Calculated properties

crystal & system & theory & remark & result \\
\hline
α-cristobalite SiO2(101) with 4.9 Si-H per nm² & etch step (*O)3SiH + HF(g) → (*O)3SiF + H2(g) (HF replacing H), 1.63 nm² supercell & transition-state theory on HSE06-D3(BJ)//r²SCAN+rVV10 with a ωB97M-V cluster correction & r2SCAN+rVV10 missed its lab check on barriers & log10(r/s⁻¹) for barrier crossing per vacant site from the gas at 1 Torr and 25 °C -19.6; log10(r/s⁻¹) for barrier crossing per vacant site from the gas at 1 Torr and 250 °C -9.9; log10(r/s⁻¹) for barrier crossing per vacant site from the gas at 1 Torr and 600 °C -4.7; base-10 logarithm of the first-order rate constant in s⁻¹ for reaction of the adsorbed reactant at 25 °C -13.7; base-10 logarithm of the first-order rate constant in s⁻¹ for reaction of the adsorbed reactant at 250 °C -2.6 \\
stepped Si(001)-2x1:H surface, SB steps, no rebonding at the edge & reaction PH3(g) + H* → PH2* + H2(g) (exchange with a surface group; the two bonds swap partners) at a surface Si atom at a step's edge, surface cell area 4.73 nm² & transition-state theory on ωB97M-V//r²SCAN+rVV10 with a CCSD(T) cluster correction & not checked against measurements & log10(rate/s⁻¹) per free site from the gas at 1 Torr, 400 °C -15.1; log10(rate/s⁻¹) per free site from the gas at 1 Torr, 600 °C -11.0; log10(rate/s⁻¹) per free site from the gas at 1 Torr, 800 °C -8.3; log10(rate/s⁻¹) per free site from the gas at 1 Torr, 1000 °C -6.5; log₁₀ of the first-order rate constant for reaction from the adsorbed state, in s⁻¹, at 400 °C -7.9 \\
Si(001)-(2×1)-H surface & reaction Si2H6(g) + H* → SiH3* + SiH4(g) (exchange with a surface group; the two bonds swap partners) at a surface Ge atom next to Ge, surface cell area 2.36 nm² & transition-state theory on HSE06-D3(BJ)//r²SCAN+rVV10 & not checked against measurements & log10(rate/s⁻¹) per free site from the gas at 1 Torr, 400 °C -10.4; log10(rate/s⁻¹) per free site from the gas at 1 Torr, 600 °C -7.3; log10(rate/s⁻¹) per free site from the gas at 1 Torr, 800 °C -5.3; log10(rate/s⁻¹) per free site from the gas at 1 Torr, 1000 °C -3.8; log₁₀ of the first-order rate constant for reaction from the adsorbed state, in s⁻¹, at 400 °C -3.4; log₁₀ of the first-order rate constant for reaction from the adsorbed state, in s⁻¹, at 600 °C 0.5 \\